Calculated properties

cubic silicon (Si) in Fd-3m, No. 227, interstitial boron atom at a 90° Shockley partial dislocation, Burgers vector 1/6⟨112⟩, line along ⟨110⟩, glide plane (111), core structure: glide set, with the double-period reconstruction, one defect per 15.4 Å of line | r²SCAN (remark: this method missed its lab check; the core shifts or is rebuilt, so it depends on the defects' spacing) | segregation energy from the bulk (charge state +1) to the dislocation core (charge state 0), Fermi level at mid-gap, sign chosen so that positive means attraction 2.01 eV | segregation energy to the dislocation for charge state 0, sign chosen so that positive means attraction 2.31 eV | segregation energy to the dislocation for charge state -1, sign chosen so that positive means attraction 2.37 eV